DFT results

RhFe₇ (Im-3m, cubic) by PBEsol+DMFT -> largest lasting moment of a d shell in the paramagnet 2.152 μB, largest instantaneous moment of a d shell 2.530 μB
ScYAs₂O₈ (I-4m2, tetragonal), neutral O vacancy (V_O) (site 2 of 2), supercell of 48 atoms by r²SCAN+D3(BJ) -> calculated widest gap near the Fermi level 3.870 eV, calculated gap between filled and empty levels 3.870 eV
Fe₂TiSi (Fm-3m, cubic), (110) slab, film thickness 4.0 Å by BEEF-vdW (remark: doubtful) -> work function 4.37 eV
Bi₄BaO₆Cl₂ (I4/mmm, tetragonal) by rVV10 -> density of states within about 0.4 eV of the Fermi level 0.191 states/eV per atom
Al₃In₂P₄Sb (R3m, rhombohedral), (11-20) slab, film thickness 6.1 Å by LDA -> ionization potential 5.12 eV
Ga₃InP₃As (R3m, rhombohedral) by HISS -> calculated band gap 1.49 eV
HfNb2Se6 (C2/m) by HSE06+D3(BJ) -> calculated band gap 0.00 eV
MgPb2S2Se (P-3m1) by SevenNet-l3i5 (machine-learned potential) -> energy of formation -0.78 eV per atom
Zn₃BeS₄ (I-42m, tetragonal) by r²SCANh+SOC -> calculated widest gap near the Fermi level 4.012 eV, calculated gap between filled and empty levels 4.012 eV
Au₂RhSc (I4/mmm, tetragonal) by PBEsol -> elastic Debye temperature 299.2 K
Sc3ZnO (Pm-3m), neutral Sc-on-Zn antisite, 40-atom cell, from the pure elements by PBEsol -> defect formation energy 2.42 eV
BiLuO₂ (R-3m, rhombohedral), (11-20) slab, film thickness 6.8 Å by r²SCAN+D3(BJ) -> ionization potential 2.81 eV
rock-salt lead(II) telluride, Ta atom occupying a Pb lattice site (Ta_Pb), 1 out of 16 by LDA (remark: doubtful: the moment doesn't fit the electron count, so bands are partly filled on this k-mesh) -> net spin moment of the cell 2 μB, largest spin moment on one atom 1.165 μB
MnCs₂Br₆ (Fm-3m, cubic), (110) slab, film thickness 11.2 Å by BLYP -> ionization potential 5.67 eV
tetragonal cerium dicarbide, (110) slab, film thickness 15.7 Å by r2SCAN (remark: doubtful: the average over energy may be far from the value at the Fermi level itself, and can even change the other way) -> density of states within about 0.2 eV of the Fermi level 1.686 states/eV per atom
V₃TiC₂P₂ (P3m1, trigonal), (11-20) slab, film thickness 4.6 Å by PBEsol -> surface energy 2.80 J/m²